Calculated properties

At the r²SCAN level, an O atom (bonded to 1 In, 2 Ga and 1 Zn at 1.91 to 2.20 Å) in amorphous InGaZnO4 (cooled at 270 K/ps) (defect-free, quenched sample 1) (remark: such values missed their lab check; a learned potential made the glass) shows a ¹⁷O quadrupole coupling C_Q (eQV_zz/h) of 0.96 MHz and a quadrupole asymmetry parameter η of 0.51.